Simulation summary

Cs2RbAsF6 (Fm-3m) by GW (G0W0 from PBEsol) -> theoretical smallest direct gap 6.740 eV, median energy of the optical transitions 14.94 eV
Hg3GeO4 (P1), +0.75% biaxial strain in the (100) plane by rev-vdW-DF2 -> theoretical smallest direct gap 2.110 eV
ZnN6 (C2) by DD-r2SCANH -> theoretical smallest direct gap 6.906 eV
Mg2Zn2STe3 (R3m) by B1WC -> theoretical smallest direct gap 1.380 eV
K2CdTiO4 (I-4), +3.38% shear strain between [001] and [110] by DFT-HSE06 (remark: doubtful: it relaxed to a cell whose proportions differ from the given one's by over 8%) -> theoretical smallest direct gap 4.819 eV, hole mass (harmonic mean over directions) 4.554 m_e, energy relative to the unstrained cell 1.700 meV/atom, shear stress 0.908 GPa
dibarium trisilicate (Ba2Si3O8) (P21), +1.5% (001) biaxial strain, out-of-plane dimension fixed by GW (G0W0 from PBEsol) -> theoretical smallest direct gap 6.631 eV
Cd2STe (Pmc21) by AM05 -> theoretical smallest direct gap 0.755 eV
GaBPAs (R3m), (0001) biaxial strain, ε = -1.2% by DD-RSH-CAM -> theoretical smallest direct gap 2.048 eV
CISb (Pmmn) by rVV10 -> theoretical smallest direct gap 1.784 eV
AgBC4N4 (P-43m), +1.6% uniaxial strain along [001] by DFT-PBEsol -> theoretical smallest direct gap 4.236 eV
C8H8OS2 (P-1), (001) biaxial strain, ε = +1.5% by HSE06+D3(BJ) -> theoretical smallest direct gap 2.879 eV, energy relative to the unstrained cell 0.278 meV/atom, mean in-plane stress, positive in tension 0.326 GPa
Zn2TlAlCl4 (Cm), on the lattice of Hg2TlAlCl4 by DFT-HSE06 -> theoretical smallest direct gap 1.354 eV
lead zirconate titanate 50/50 (Pb2ZrTiO6) (Pmm2), (001) biaxial strain, ε = +0.75% by DFT-PBEsol -> theoretical smallest direct gap 2.288 eV
C8H16N2O8S2 (P-1), at a pressure of 4 GPa by HSE06+D3(BJ) -> theoretical smallest direct gap 4.452 eV
MgAt2 (P-3m1) by HSE06+D3 -> theoretical smallest direct gap 3.243 eV, shear modulus (Hill average) 6.97 GPa, Young's modulus (Hill average) 17.68 GPa, elastic constant C11 42.05 GPa, elastic constant C12 12.62 GPa, elastic constant C13 3.65 GPa
Li4Ba2SrCaP4 (C2/m) by DFT-HSE06 -> theoretical smallest direct gap 1.686 eV
Mg8Si3GeO16 (Pm) by PBEsol+U -> theoretical smallest direct gap 4.326 eV
AlGaNb2O8 (Cm) by TPSS -> theoretical smallest direct gap 3.945 eV
In2AlGa5P6As2 (Pm), lattice parameters set to In2AlGa5P6Sb2 values by PBEsol0 -> theoretical smallest direct gap 1.890 eV
chalcopyrite copper aluminium ditelluride by B3LYP -> theoretical smallest direct gap 2.518 eV; vs experiment: band gap 2.06 eV
SnGeSi4N8 (Pm), ε_[100] = +0.5%, uniaxial by HSE06@PBE -> theoretical smallest direct gap 4.343 eV
KLa2NbO6 (R3) by WC -> theoretical smallest direct gap 3.736 eV
CdMg3S3Te (R3m) by DFT-HSE06 -> theoretical smallest direct gap 2.577 eV
TlOI (Pmmn) by HSE06+D3(BJ) -> theoretical smallest direct gap 0.988 eV